Relaxed structures from a DFT study of interstitial Zn at the Al core of the 30° Shockley partial in AlSb (F-43m)

They can include metastable forms and reference structures, such as a clean host or a free molecule. Learned potentials proposed many of the starting structures, and made any amorphous part.

The defect in the perfect supercell (Al288Sb288Zn, charge -2), relaxed in r2SCAN:
577
Lattice="22.7057 -21.4071 0 22.7057 21.4071 0 0 0 17.4789" pbc="T T T"
Sb 30.241 -8.04 0
Al 32.77 -7.144 0.002
Sb 40.369 -4.455 0.007
Sb 32.763 -4.438 0.002
Al 27.746 -3.569 -0.001
Al 35.316 -3.542 0.001
Sb 35.318 -0.858 0.001
Al 30.271 0.003 -0.001
Sb 12.609 9.804 0.008
Al 21.445 -17.84 2.183
Sb 21.444 -15.165 2.183
Sb 29.01 -15.169 2.183
Al 16.399 -14.272 2.183
Al 23.966 -14.274 2.183
Sb 16.399 -11.597 2.183
Sb 23.965 -11.599 2.183
Sb 31.525 -11.604 2.183
Al 11.353 -10.704 2.182
Al 18.921 -10.706 2.183
Al 26.487 -10.707 2.184
Sb 34.039 -8.052 2.212
Sb 11.354 -8.029 2.182
Sb 18.92 -8.03 2.183
Sb 26.478 -8.031 2.186
Al 13.876 -7.137 2.182
Al 21.442 -7.139 2.183
Al 28.997 -7.14 2.187
Al 36.587 -7.143 2.193
Sb 6.309 -4.461 2.183
Sb 13.876 -4.462 2.183
Sb 21.443 -4.464 2.182
Sb 29.001 -4.464 2.187
Sb 36.594 -4.437 2.212
Al 8.831 -3.569 2.182
Al 16.398 -3.57 2.182
Al 23.965 -3.571 2.183
Al 31.515 -3.556 2.199
Al 39.12 -3.555 2.197
Sb 1.262 -0.894 2.183
Sb 8.831 -0.893 2.183
Sb 16.399 -0.895 2.182
Sb 23.967 -0.895 2.181
Sb 31.534 -0.882 2.187
Sb 39.107 -0.883 2.183
Al 3.784 -0.003 2.183
Al 11.353 -0.002 2.183
Al 18.922 -0.004 2.181
Al 26.49 -0.003 2.183
Al 34.055 0.013 2.188
Al 41.631 0.002 2.183
Sb 3.784 2.672 2.183
Sb 11.353 2.673 2.182
Sb 18.922 2.671 2.179
Sb 26.49 2.674 2.181
Sb 34.056 2.686 2.187
Sb 41.629 2.677 2.183
Al 6.306 3.563 2.183
Al 13.877 3.563 2.182
Al 21.445 3.564 2.18
Al 29.013 3.567 2.183
Al 36.582 3.569 2.183
Sb 13.877 6.239 2.182
Sb 21.446 6.24 2.178
Sb 29.014 6.243 2.181
Sb 36.582 6.244 2.183
Al 8.827 7.128 2.183
Al 16.401 7.13 2.179
Al 23.968 7.133 2.179
Al 31.536 7.136 2.182
Sb 16.4 9.806 2.178
Sb 23.969 9.809 2.178
Sb 31.537 9.811 2.182
Al 11.344 10.68 2.198
Al 18.923 10.7 2.177
Al 26.491 10.702 2.18
Sb 18.925 13.377 2.178
Sb 26.493 13.378 2.18
Al 21.449 14.268 2.179
Al 29.015 14.271 2.181
Sb 21.448 16.945 2.183
Al 23.969 17.837 2.182
Sb 22.707 -18.734 4.368
Al 25.23 -17.843 4.368
Sb 17.66 -15.165 4.368
Sb 25.228 -15.167 4.368
Al 20.184 -14.275 4.368
Al 27.751 -14.276 4.368
Sb 12.615 -11.596 4.367
Sb 20.182 -11.599 4.368
Sb 27.749 -11.599 4.369
Al 15.138 -10.706 4.368
Al 22.705 -10.708 4.369
Al 30.271 -10.707 4.37
Sb 15.137 -8.03 4.367
Sb 22.701 -8.032 4.369
Sb 30.261 -8.03 4.371
Al 10.095 -7.137 4.367
Al 17.66 -7.139 4.367
Al 25.221 -7.139 4.371
Al 32.779 -7.138 4.391
Sb 10.093 -4.461 4.367
Sb 17.66 -4.463 4.367
Sb 25.223 -4.462 4.37
Sb 32.795 -4.46 4.37
Sb 40.374 -4.464 4.375
Al 5.048 -3.57 4.367
Al 12.616 -3.57 4.367
Al 20.182 -3.573 4.366
Al 27.743 -3.569 4.372
Al 35.313 -3.553 4.392
Sb 5.047 -0.894 4.367
Sb 12.615 -0.895 4.367
Sb 20.184 -0.897 4.365
Sb 27.75 -0.893 4.369
Sb 35.315 -0.881 4.371
Sb 42.89 -0.894 4.367
Al 0.002 -0.003 4.368
Al 7.57 -0.003 4.368
Al 15.138 -0.004 4.367
Al 22.705 -0.003 4.366
Al 30.27 0.005 4.372
Al 37.842 0.001 4.37
Sb 7.569 2.673 4.368
Sb 15.138 2.672 4.367
Sb 22.707 2.672 4.364
Sb 30.272 2.68 4.369
Sb 37.843 2.676 4.369
Al 10.092 3.564 4.368
Al 17.661 3.562 4.364
Al 25.228 3.566 4.365
Al 32.794 3.574 4.371
Al 40.367 3.566 4.368
Sb 10.092 6.24 4.367
Sb 17.663 6.237 4.362
Sb 25.23 6.241 4.364
Sb 32.796 6.248 4.369
Al 12.617 7.127 4.37
Al 20.184 7.132 4.363
Al 27.752 7.135 4.366
Al 35.321 7.135 4.368
Sb 12.62 9.802 4.376
Sb 20.185 9.809 4.362
Sb 27.753 9.811 4.365
Al 15.143 10.694 4.367
Al 22.708 10.701 4.363
Al 30.276 10.703 4.366
Sb 15.153 13.367 4.377
Sb 22.711 13.377 4.362
Sb 30.278 13.379 4.365
Al 17.669 14.267 4.368
Al 25.233 14.27 4.365
Sb 25.231 16.946 4.367
Al 20.19 17.837 4.369
Al 36.587 -7.142 6.542
Al 18.923 -0.007 6.55
Sb 18.924 2.667 6.546
Al 21.446 3.563 6.549
Sb 21.448 6.239 6.546
Al 16.404 7.124 6.548
Al 23.97 7.132 6.548
Sb 16.406 9.799 6.546
Sb 23.971 9.808 6.546
Al 18.927 10.698 6.548
Al 26.493 10.702 6.549
Sb 18.934 13.375 6.547
Sb 26.498 13.378 6.548
Al 21.455 14.268 6.549
Al 21.444 -17.842 6.553
Sb 21.444 -15.166 6.553
Sb 29.013 -15.165 6.553
Al 16.398 -14.273 6.553
Al 23.966 -14.274 6.553
Sb 16.398 -11.598 6.553
Sb 23.966 -11.599 6.553
Sb 31.536 -11.597 6.553
Al 11.353 -10.704 6.552
Al 18.92 -10.706 6.553
Al 26.488 -10.706 6.554
Sb 11.354 -8.029 6.552
Sb 18.919 -8.031 6.553
Sb 26.484 -8.03 6.555
Sb 34.062 -8.03 6.56
Al 13.875 -7.137 6.552
Al 21.441 -7.138 6.554
Al 29.006 -7.137 6.557
Sb 6.31 -4.46 6.552
Sb 13.876 -4.462 6.552
Sb 21.441 -4.463 6.553
Sb 29.01 -4.461 6.554
Sb 36.583 -4.465 6.56
Al 8.831 -3.569 6.552
Al 16.398 -3.571 6.552
Al 23.963 -3.57 6.554
Al 31.534 -3.569 6.555
Al 39.106 -3.571 6.555
Sb 1.263 -0.894 6.553
Sb 8.831 -0.893 6.553
Sb 16.399 -0.896 6.551
Sb 23.966 -0.894 6.552
Sb 31.534 -0.892 6.554
Sb 39.104 -0.895 6.553
Al 3.785 -0.001 6.553
Al 11.354 -0.002 6.552
Al 26.488 -0.002 6.552
Al 34.055 0.004 6.557
Al 41.627 -0.003 6.552
Sb 3.785 2.674 6.553
Sb 11.354 2.673 6.552
Sb 26.489 2.675 6.551
Sb 34.057 2.679 6.555
Sb 41.627 2.673 6.553
Al 6.308 3.566 6.553
Al 13.877 3.562 6.553
Al 29.011 3.569 6.553
Al 36.581 3.567 6.554
Sb 13.878 6.237 6.554
Sb 29.012 6.245 6.552
Sb 36.581 6.243 6.553
Al 8.831 7.134 6.553
Al 31.534 7.137 6.553
Sb 31.536 9.813 6.553
Al 11.354 10.7 6.556
Al 29.018 14.271 6.55
Sb 21.45 16.944 6.554
Al 23.971 17.838 6.553
Sb 22.706 -18.734 8.737
Al 25.23 -17.842 8.738
Sb 17.66 -15.167 8.737
Sb 25.23 -15.166 8.738
Al 20.184 -14.276 8.738
Al 27.752 -14.275 8.738
Sb 12.614 -11.597 8.737
Sb 20.182 -11.599 8.738
Sb 27.752 -11.598 8.738
Al 15.138 -10.706 8.738
Al 22.705 -10.708 8.738
Al 30.274 -10.705 8.738
Sb 15.136 -8.03 8.737
Sb 22.703 -8.031 8.738
Sb 30.274 -8.029 8.739
Al 10.094 -7.137 8.737
Al 17.659 -7.139 8.738
Al 25.224 -7.138 8.739
Al 32.797 -7.137 8.743
Sb 10.093 -4.461 8.737
Sb 17.659 -4.463 8.737
Sb 25.226 -4.462 8.738
Sb 32.795 -4.461 8.739
Sb 40.367 -4.463 8.739
Al 5.05 -3.569 8.737
Al 12.616 -3.571 8.737
Al 20.18 -3.572 8.737
Al 27.747 -3.568 8.738
Al 35.319 -3.57 8.743
Sb 5.048 -0.893 8.737
Sb 12.615 -0.895 8.737
Sb 20.183 -0.896 8.736
Sb 27.749 -0.893 8.737
Sb 35.319 -0.894 8.738
Sb 42.889 -0.895 8.737
Al 0.001 -0.003 8.737
Al 7.571 -0.002 8.738
Al 15.138 -0.006 8.737
Al 22.704 -0.002 8.736
Al 30.271 0.001 8.737
Al 37.842 -0.003 8.738
Sb 7.57 2.674 8.737
Sb 15.139 2.669 8.737
Sb 22.705 2.674 8.735
Sb 30.273 2.677 8.737
Sb 37.843 2.673 8.738
Al 10.093 3.565 8.737
Al 17.663 3.554 8.732
Al 25.227 3.567 8.736
Al 32.795 3.57 8.739
Al 40.366 3.564 8.738
Sb 10.093 6.242 8.737
Sb 17.669 6.226 8.727
Sb 25.229 6.242 8.735
Sb 32.796 6.245 8.738
Al 12.616 7.132 8.737
Al 20.186 7.129 8.731
Al 27.75 7.137 8.736
Al 35.32 7.134 8.738
Sb 12.617 9.809 8.74
Sb 20.191 9.804 8.729
Sb 27.752 9.812 8.736
Al 15.142 10.695 8.728
Al 22.712 10.7 8.732
Al 30.275 10.704 8.737
Sb 15.146 13.371 8.71
Sb 22.723 13.375 8.727
Sb 30.276 13.38 8.736
Al 17.667 14.267 8.728
Al 25.241 14.271 8.733
Sb 25.234 16.946 8.737
Al 20.185 17.836 8.737
Al 21.444 -17.842 10.922
Sb 21.444 -15.166 10.922
Sb 29.014 -15.165 10.922
Al 16.398 -14.274 10.922
Al 23.967 -14.274 10.922
Sb 16.398 -11.598 10.922
Sb 23.967 -11.598 10.922
Sb 31.538 -11.597 10.922
Al 11.353 -10.704 10.922
Al 18.92 -10.706 10.922
Al 26.49 -10.706 10.923
Sb 11.354 -8.029 10.922
Sb 18.919 -8.031 10.922
Sb 26.487 -8.03 10.922
Sb 34.067 -8.027 10.923
Al 13.875 -7.137 10.922
Al 21.44 -7.139 10.922
Al 29.01 -7.138 10.922
Al 36.596 -7.149 10.889
Sb 6.309 -4.46 10.923
Sb 13.876 -4.462 10.922
Sb 21.441 -4.463 10.921
Sb 29.009 -4.461 10.922
Sb 36.582 -4.47 10.924
Al 8.831 -3.569 10.922
Al 16.398 -3.571 10.922
Al 23.964 -3.57 10.921
Al 31.531 -3.567 10.92
Al 39.104 -3.573 10.925
Sb 1.264 -0.893 10.922
Sb 8.831 -0.893 10.922
Sb 16.399 -0.895 10.922
Sb 23.966 -0.894 10.921
Sb 31.534 -0.891 10.922
Sb 39.105 -0.896 10.922
Al 3.785 -0.001 10.922
Al 11.353 -0.002 10.922
Al 18.922 -0.005 10.921
Al 26.488 -0.002 10.922
Al 34.057 -0.001 10.922
Al 41.627 -0.004 10.922
Sb 3.786 2.675 10.922
Sb 11.353 2.673 10.921
Sb 18.923 2.67 10.92
Sb 26.489 2.675 10.92
Sb 34.058 2.676 10.922
Sb 41.627 2.673 10.923
Al 6.308 3.567 10.922
Al 13.877 3.563 10.921
Al 21.445 3.564 10.92
Al 29.011 3.568 10.92
Al 36.581 3.565 10.922
Sb 13.878 6.238 10.92
Sb 21.446 6.24 10.919
Sb 29.012 6.244 10.921
Sb 36.581 6.242 10.922
Al 8.832 7.134 10.922
Al 16.407 7.114 10.908
Al 23.969 7.133 10.92
Al 31.534 7.137 10.921
Sb 16.414 9.783 10.898
Sb 23.97 9.809 10.919
Sb 31.536 9.813 10.922
Al 11.356 10.702 10.926
Al 18.93 10.695 10.912
Al 26.491 10.702 10.921
Sb 18.951 13.372 10.898
Sb 26.495 13.378 10.921
Al 21.465 14.268 10.909
Al 29.015 14.271 10.922
Sb 21.45 16.944 10.92
Al 23.97 17.838 10.921
Sb 15.202 13.332 13.001
Sb 22.707 -18.734 13.107
Al 25.23 -17.843 13.107
Sb 17.66 -15.166 13.107
Sb 25.229 -15.166 13.107
Al 20.183 -14.276 13.107
Al 27.752 -14.274 13.107
Sb 12.615 -11.596 13.106
Sb 20.182 -11.599 13.107
Sb 27.753 -11.597 13.108
Al 15.138 -10.706 13.107
Al 22.705 -10.708 13.107
Al 30.276 -10.706 13.107
Sb 15.137 -8.03 13.107
Sb 22.701 -8.032 13.106
Sb 30.271 -8.029 13.108
Al 10.094 -7.137 13.107
Al 17.66 -7.139 13.107
Al 25.222 -7.139 13.104
Al 32.789 -7.126 13.096
Sb 10.093 -4.461 13.107
Sb 17.66 -4.463 13.107
Sb 25.223 -4.462 13.105
Sb 32.786 -4.454 13.111
Sb 40.37 -4.47 13.105
Al 5.048 -3.569 13.107
Al 12.616 -3.571 13.107
Al 20.182 -3.572 13.107
Al 27.743 -3.569 13.104
Al 35.306 -3.567 13.097
Sb 5.047 -0.893 13.107
Sb 12.615 -0.894 13.107
Sb 20.183 -0.896 13.106
Sb 27.75 -0.893 13.106
Sb 35.318 -0.891 13.108
Sb 42.89 -0.895 13.107
Al 0.001 -0.003 13.107
Al 7.57 -0.002 13.107
Al 15.138 -0.003 13.107
Al 22.704 -0.002 13.106
Al 30.27 0.005 13.104
Al 37.843 -0.003 13.107
Sb 7.57 2.674 13.107
Sb 15.138 2.673 13.107
Sb 22.706 2.673 13.105
Sb 30.272 2.68 13.105
Sb 37.843 2.673 13.107
Al 10.093 3.565 13.106
Al 17.661 3.562 13.105
Al 25.227 3.567 13.106
Al 32.795 3.572 13.105
Al 40.366 3.565 13.107
Sb 10.094 6.242 13.107
Sb 17.662 6.237 13.103
Sb 25.229 6.242 13.105
Sb 32.796 6.247 13.105
Al 12.617 7.133 13.105
Al 20.183 7.133 13.104
Al 27.751 7.135 13.106
Al 35.321 7.135 13.107
Sb 12.624 9.809 13.106
Sb 20.183 9.81 13.104
Sb 27.753 9.811 13.106
Al 15.156 10.678 13.073
Al 22.706 10.702 13.104
Al 30.275 10.704 13.107
Sb 22.711 13.377 13.103
Sb 30.276 13.379 13.107
Al 17.688 14.26 13.075
Al 25.233 14.27 13.106
Sb 25.231 16.946 13.106
Al 20.185 17.835 13.104
Zn 36.703 -7.224 15.083
Al 21.444 -17.842 15.291
Sb 21.444 -15.166 15.292
Sb 29.012 -15.167 15.292
Al 16.399 -14.272 15.291
Al 23.966 -14.274 15.292
Sb 16.399 -11.597 15.292
Sb 23.965 -11.599 15.291
Sb 31.535 -11.598 15.293
Al 11.353 -10.704 15.291
Al 18.921 -10.706 15.292
Al 26.488 -10.707 15.291
Sb 11.354 -8.029 15.292
Sb 18.92 -8.03 15.292
Sb 26.481 -8.031 15.289
Sb 34.072 -8.043 15.262
Al 13.876 -7.137 15.292
Al 21.442 -7.138 15.291
Al 29.001 -7.14 15.289
Sb 6.309 -4.461 15.292
Sb 13.876 -4.462 15.292
Sb 21.443 -4.463 15.291
Sb 29 -4.464 15.29
Sb 36.599 -4.47 15.263
Al 8.831 -3.569 15.292
Al 16.398 -3.57 15.292
Al 23.965 -3.57 15.291
Al 31.514 -3.555 15.286
Al 39.122 -3.57 15.295
Sb 1.263 -0.894 15.292
Sb 8.831 -0.893 15.292
Sb 16.399 -0.895 15.291
Sb 23.967 -0.894 15.291
Sb 31.534 -0.882 15.29
Sb 39.105 -0.893 15.293
Al 3.784 -0.002 15.291
Al 11.353 -0.002 15.291
Al 18.922 -0.004 15.291
Al 26.49 -0.002 15.291
Al 34.057 0.009 15.289
Al 41.628 -0.002 15.291
Sb 3.785 2.673 15.292
Sb 11.353 2.673 15.291
Sb 18.922 2.671 15.29
Sb 26.49 2.674 15.29
Sb 34.057 2.683 15.289
Sb 41.628 2.674 15.292
Al 6.307 3.565 15.292
Al 13.876 3.565 15.291
Al 21.445 3.564 15.29
Al 29.012 3.567 15.291
Al 36.582 3.568 15.291
Sb 13.877 6.241 15.29
Sb 21.445 6.241 15.288
Sb 29.013 6.243 15.291
Sb 36.582 6.244 15.291
Al 8.83 7.132 15.291
Al 16.401 7.131 15.287
Al 23.968 7.133 15.29
Al 31.536 7.136 15.291
Sb 16.398 9.807 15.28
Sb 23.969 9.809 15.289
Sb 31.537 9.811 15.291
Al 11.358 10.685 15.296
Al 18.921 10.702 15.288
Al 26.491 10.702 15.29
Sb 18.923 13.379 15.281
Sb 26.493 13.378 15.291
Al 21.447 14.268 15.287
Al 29.015 14.271 15.291
Sb 21.446 16.945 15.291
Al 23.968 17.837 15.291
Al 35.473 -6.354 17.202
Sb 15.156 13.364 17.443
Sb 22.706 -18.734 17.476
Al 25.229 -17.845 17.477
Sb 17.662 -15.162 17.476
Sb 25.226 -15.169 17.477
Al 20.185 -14.273 17.477
Al 27.749 -14.279 17.477
Sb 12.615 -11.597 17.476
Sb 20.183 -11.598 17.477
Sb 27.745 -11.604 17.477
Al 15.139 -10.706 17.477
Al 22.706 -10.707 17.477
Al 30.264 -10.713 17.476
Sb 15.138 -8.03 17.476
Sb 22.703 -8.031 17.476
Al 10.094 -7.137 17.476
Al 17.66 -7.139 17.477
Al 25.224 -7.139 17.476
Sb 10.093 -4.461 17.476
Sb 17.66 -4.463 17.476
Sb 25.225 -4.462 17.477
Al 5.048 -3.57 17.476
Al 12.616 -3.57 17.477
Al 20.182 -3.572 17.476
Sb 5.047 -0.894 17.476
Sb 12.615 -0.894 17.476
Sb 20.184 -0.896 17.475
Sb 27.75 -0.893 17.477
Sb 42.89 -0.893 17.476
Al 0.002 -0.003 17.477
Al 7.57 -0.003 17.477
Al 15.138 -0.003 17.476
Al 22.705 -0.003 17.475
Al 37.846 0.009 17.476
Sb 7.569 2.673 17.477
Sb 15.138 2.673 17.476
Sb 22.706 2.673 17.475
Sb 30.273 2.678 17.477
Sb 37.846 2.682 17.477
Al 10.092 3.563 17.476
Al 17.66 3.564 17.474
Al 25.228 3.566 17.475
Al 32.796 3.57 17.477
Al 40.37 3.57 17.477
Sb 10.091 6.239 17.476
Sb 17.661 6.24 17.472
Sb 25.229 6.242 17.474
Sb 32.797 6.245 17.476
Al 12.614 7.128 17.477
Al 20.182 7.133 17.473
Al 27.751 7.136 17.475
Al 35.321 7.135 17.477
Sb 20.184 9.809 17.472
Sb 27.753 9.811 17.475
Al 15.132 10.685 17.471
Al 22.706 10.702 17.473
Al 30.276 10.703 17.476
Sb 22.708 13.378 17.472
Sb 30.276 13.379 17.476
Al 17.674 14.28 17.471
Al 25.231 14.27 17.475
Sb 25.23 16.946 17.476
Al 20.189 17.839 17.477
